First-principles data

## trigonal Ge2ReO6 [P-31m]
r2SCAN meta-GGA results
shear modulus: 143 GPa
Young's modulus: 362 GPa